First-principles data

Compound & Symmetry & Case & Theory & Theoretical band gap [eV] \\
\hline
Ac2Zn3P4 & P21/m & no spin & r2SCAN+rVV10 & 0.45 \\
Ba2Zn11Mn2As2Te6Se6 & P2221 & - & hybrid DFT (HSE06) & 1.38 \\
Ba2La4Al3Ti2WO18 & P1 & - & hybrid DFT (HSE06) & 1.03 \\
zirconium nitride Zr$_2$N & I4$_1$/amd & non-spin-polarized & DFT (r2SCAN) & 0.00 \\
SrLa intermetallic & P$\bar{3}$ & - & DFT (r2SCAN) & 0.00 \\
Ca$_2$CdMg$_3$NiS$_7$ & R$\bar{3}$m & - & hybrid DFT (HSE06) & 2.74 \\
thorium protactinium gold arsenide Th$_2$PaAuAs$_2$ & P$\bar{3}$m1 & - & hybrid DFT (HSE06) & 0.00 \\
vanadium beryllium boride V$_4$BeB$_4$ & I4/mmm & - & DFT (r2SCAN) & 0.00 \\